Simulation summary

We ran r2SCAN+rVV10 on Pnma P2O5(100) on F-43m ZnSe(110) and found that its separation work is 0.183 J/m^2, its closest atomic contact across the interface is 2.28 Å and its interface dipole potential step ΔV is -0.226 eV. We ran r2SCAN+rVV10 on rhombohedral CaPtF6(01-12) on monoclinic HfZrO4(102) [ferroelectric hafnia (210)] and found that its separation work is 1.06 J/m^2, its closest atomic contact across the interface is 2.10 Å and its interface dipole potential step ΔV is 0.298 eV. We ran r2SCAN+rVV10 on C2/c Al2Ge2O7(110) on Cc BiScO3(010) and found that its separation work is 1.39 J/m^2 and its closest atomic contact across the interface is 1.75 Å. We ran r2SCAN+rVV10 with HSE06 band edges on the cubic SrS(100)/orthorhombic Ag2GeS3(100) heterojunction and found that its hole barrier from SrS into Ag2GeS3 is 0.136 eV and its electron barrier from Ag2GeS3 into SrS is 1.93 eV.